When a Zr2TiN2(101) slab in No. 12 is calculated with DFT (r2SCAN), the work function is 2.58 eV.

We ran hybrid DFT (HSE06) on SbO(AsO4) in No. 19 and found that its calculated least direct gap is 3.99 eV.